Computed values

## wurtzite ZnO [P63mc], Pt on Zn's site, charge +1, spin 1/2, about Cs symmetry, nucleus: Zn with 4 O at 1.95 to 2.03 Å, 3.07 Å from the atom with the most spin
r²SCAN on HSE06 geometries results
remark: rough, as it's sensitive to the k-mesh; the isotropic part lacks core polarization
⁶⁷Zn Fermi contact parameter a: -5.28 MHz
axial hyperfine parameter b(⁶⁷Zn) (where A∥ = a + 2b): 0.25 MHz

## monoclinic GaInO4Zn [P2/m], substitutional Sn impurity at the In site adjacent to a Ga vacancy defect, Ga and Zn ordered in rows, charge -1, spin 1/2, on the In site with 6 O at a mean 2.19 Å, about C1 symmetry, nucleus: Zn with 4 O at 1.94 to 2.00 Å, 1.97 Å from the atom with the most spin
r²SCAN on HSE06 geometries results
remark: the isotropic part lacks core polarization
⁶⁷Zn Fermi contact parameter a: -19.5 MHz
axial hyperfine parameter b(⁶⁷Zn) (where A∥ = a + 2b): -2.61 MHz

## Si, substitutional Zn impurity, charge 0, spin 1, about C3v symmetry, nucleus: Zn with 4 Si at 2.34 to 2.45 Å, part of the defect and with the most spin
r²SCAN on HSE06 geometries results
remark: the ground state is unsure; sensitive to the k-mesh; the isotropic part lacks core polarization
⁶⁷Zn Fermi contact parameter a: -13.1 MHz
axial hyperfine parameter b(⁶⁷Zn) (where A∥ = a + 2b): -4.41 MHz